{"formula": "BaAl2O4", "sg": "P6322", "case": "+3.6% shear strain between [1-100] and [0001]", "xc": "HLE17", "calculated smallest direct gap [eV]": 5.742, "lab value": "unstrained BaAl2O4 (P63): band gap 5.8 eV (approximate)"}
{"formula": "monoclinic In2C3N6", "sg": "#12", "case": "uniaxial [100] strain of +1.5%", "xc": "r²SCAN+D4", "calculated band gap [eV]": 1.28}